Simulation summary

| compound | space group | case | method | result |
|---|---|---|---|---|
| AuIn4 | Ccce | +3% shear strain between [001] and [010] | r²SCAN | mean distance to the nearest neighbour 2.859 Å; shortest distance from Au to its first shell of neighbours 2.858 Å; longest distance from Au to its first shell of neighbours 2.863 Å |
| Pt4S4SeTe3 | R3m, rhombohedral | with the lattice vectors of Sn4S4SeTe3 | PBEsol | mean distance to the nearest neighbour 2.495 Å; mean distance from the Pt site to its first shell of neighbours 2.525 Å |
| In2PSb | P3m1 | +1% biaxial strain in the (11-20) plane, other dimensions held | PBEsol | mean distance to the nearest neighbour 2.638 Å; shortest distance from In to its first shell of neighbours 2.571 Å; longest distance from In to its first shell of neighbours 2.849 Å |
| BaAg2SnS4 | I222, orthorhombic | shear strain of +4.5% between the [100] and [010] directions | PBE | mean distance to the nearest neighbour 2.544 Å; shortest distance from S to its first shell of neighbours 2.424 Å; longest distance from S to its first shell of neighbours 2.473 Å |
| Ti2Sn2S7Se | P3m1 | +2.4% uniaxial strain along [1-100], other dimensions held | PBE+D3(BJ) | mean distance to the nearest neighbour 2.498 Å; shortest distance from Ti to its first shell of neighbours 2.404 Å; longest distance from Ti to its first shell of neighbours 2.663 Å |
| HgSbSe2 | R-3m, rhombohedral | with the lattice vectors of NaSbSe2 | PBEsol | mean distance to the nearest neighbour 2.918 Å; mean distance from the Hg site to its 6 nearest neighbours 2.983 Å |
| magnesium pyroarsenate (Mg2As2O7) | C2/m, monoclinic | with the lattice vectors of Cd2As2O7 | PBEsol | mean distance to the nearest neighbour 1.814 Å; mean distance from the Mg site to its 6 nearest neighbours 2.258 Å |
| ordered Sc0.75In0.25N | R-3m, rhombohedral | uniaxial ε_[0001] = -4.5%, ε⊥ = 0 | PBEsol | mean distance to the nearest neighbour 2.213 Å; shortest distance from N to its first shell of neighbours 2.194 Å; longest distance from N to its first shell of neighbours 2.268 Å |
| bismuth scandate (BiScO3) | P4mm, tetragonal | with the lattice vectors of BiFeO3 | rev-vdW-DF2 | mean distance to the nearest neighbour 2.035 Å; mean distance from the Sc site to its 5 nearest neighbours 1.990 Å |
| PtZnSn8 | C222 | on the lattice of NiZnSn8 | PBE | mean distance to the nearest neighbour 2.826 Å; mean distance from the Pt site to its 8 nearest neighbours 2.822 Å |
| GeZr2TiO8 | Pmm2, orthorhombic | with the lattice vectors of HfZr2TiO8 | LDA | mean distance to the nearest neighbour 1.948 Å; mean distance from the Ge site to its 8 nearest neighbours 2.192 Å |
| InAlMgO4 | R3m, rhombohedral | shear strain of +1.5% between the [11-20] and [0001] directions | PBE | mean distance to the nearest neighbour 1.960 Å; shortest distance from In to its first shell of neighbours 2.196 Å; longest distance from In to its first shell of neighbours 2.226 Å |
| Zr2GeSiO8 | I-4 | +3% biaxial strain in the (110) plane, other dimensions held | PBE | mean distance to the nearest neighbour 1.817 Å; shortest distance from Si to its first shell of neighbours 1.685 Å; longest distance from Si to its first shell of neighbours 1.698 Å |
| rock-salt hafnium nitride | - | -2.4% biaxial strain in (001), no Poisson relaxation | PBE | mean distance to the nearest neighbour 2.213 Å; shortest distance from N to its first shell of neighbours 2.213 Å; longest distance from N to its first shell of neighbours 2.267 Å |
| NaLiVO2 | Cm, monoclinic | uniaxial ε_[010] = +1.5%, ε⊥ = 0 | PBE | mean distance to the nearest neighbour 2.079 Å; shortest distance from Li to its first shell of neighbours 1.978 Å; longest distance from Li to its first shell of neighbours 1.994 Å |
| K2PdO2 | Immm | on the lattice of Ag2PdO2 | PBEsol | mean distance to the nearest neighbour 2.101 Å; mean distance from the K site to its 2 nearest neighbours 2.286 Å |
| TaSn2Se6 | P-3m1, trigonal | +3% biaxial strain in (0001), no Poisson relaxation | PBE+D3(BJ) | mean distance to the nearest neighbour 2.709 Å; shortest distance from Se to its first shell of neighbours 2.671 Å; longest distance from Se to its first shell of neighbours 2.729 Å |
| NbMo2S3Se3 | - | 2D sheet, strained +1% along both in-plane axes | PBE | mean distance to the nearest neighbour 2.468 Å; height between the outermost atoms 3.468 Å; shortest distance from S to its first shell of neighbours 2.403 Å; longest distance from S to its first shell of neighbours 2.475 Å |
| Pb2HfZrO6 | P4/mmm | on the lattice of Ba2HfZrO6 | PBE | mean distance to the nearest neighbour 2.280 Å; mean distance from the Pb site to its 12 nearest neighbours 2.982 Å |
| TaCrCN | P3m1, trigonal | with the lattice vectors of TaMoCN | PBEsol | mean distance to the nearest neighbour 2.151 Å; mean distance from the Cr site to its 6 nearest neighbours 2.150 Å |
| Fe3PdN | Pm-3m | +3% biaxial strain in the (001) plane, other dimensions held | PBEsol | mean distance to the nearest neighbour 2.088 Å; shortest distance from Fe to its first shell of neighbours 1.900 Å; longest distance from Fe to its first shell of neighbours 1.957 Å |
| BiAsTe | P3m1, trigonal | with the lattice vectors of BiSbTe | PBE+D3(BJ) | mean distance to the nearest neighbour 2.963 Å; mean distance from the As site to its first shell of neighbours 2.945 Å |
| HfZr3O8 | P-4m2 | +3.6% uniaxial strain along [001], other dimensions held | PBE | mean distance to the nearest neighbour 2.065 Å; shortest distance from O to its first shell of neighbours 2.061 Å; longest distance from O to its first shell of neighbours 2.067 Å |
| ordered InP0.6As0.4 | R3m, rhombohedral | uniaxial ε_[0001] = +1.5%, ε⊥ = 0 | PBEsol | mean distance to the nearest neighbour 2.585 Å; shortest distance from P to its first shell of neighbours 2.567 Å; longest distance from P to its first shell of neighbours 2.577 Å |